Calculated properties

compound	symmetry	functional	result
Ba$_3$Sr$_2$Al$_5$Sn	P$\bar{6}$m2	DFT-r2SCAN	Im ε$_{inter}$ at ħω = 0.5 eV 21; Im ε$_{inter}$ at ħω = 0.75 eV 26; Im ε$_{inter}$ at ħω = 1 eV 31; Im ε$_{inter}$ at ħω = 1.25 eV 28; Im ε$_{inter}$ at ħω = 1.5 eV 19; Im ε$_{inter}$ at ħω = 2 eV 21
K$_2$ThSnS$_4$	P2/m	r2SCAN+rVV10 shifted to the HSE06 gap	static refractive index n(0) 2.43; electronic contribution to the dielectric constant 5.88; RI at 589 nm 2.63; birefringence Δn at long wavelengths 0.299; birefringence at 589 nm 0.419; direct absorption onset at α = 1 μm⁻¹ 2.82 eV
Zr$_5$AgIn$_3$	P6$_3$/mcm	DFT-r2SCAN	Im ε$_{inter}$ at ħω = 3 eV 13; Im ε$_{inter}$ at ħω = 5 eV 8.6
NaAlI4	Pnma	r2SCAN+rVV10 shifted to the HSE06 gap	static refractive index n(0) 1.92; electronic contribution to the dielectric constant 3.68; RI at 589 nm 1.97; birefringence Δn at long wavelengths 0.011; birefringence at 589 nm 0.011; ν$_d$ 24
CsPd$_2$Bi	Pmmn	r2SCAN+rVV10	formation energy -0.3 eV per atom
BaCu2(AsO4)2	P21/c	DFT-r2SCAN	average volume of barium atoms by Bader partitioning 25.0 Å³; average volume of copper atoms by Bader partitioning 10.6 Å³; average volume of arsenic atoms by Bader partitioning 7.7 Å³; average volume of oxygen atoms by Bader partitioning 15.1 Å³
Ba$_2$IrN	I$\bar{4}$2d	r2SCAN+rVV10	partial DOS of Ba 5d states at E$_F$ per eV and Ba atom 0.64; partial DOS of Ir 5d states at E$_F$ per eV and Ir atom 0.36; partial DOS of N 2p states at E$_F$ per eV and N atom 0.17
V$_{13}$Ga$_3$	Amm2	DFT-r2SCAN	elastic stiffness C11 252 GPa; elastic stiffness C12 105 GPa; elastic stiffness C13 70.5 GPa; elastic stiffness C22 209 GPa; elastic stiffness C23 102 GPa; elastic stiffness C33 268 GPa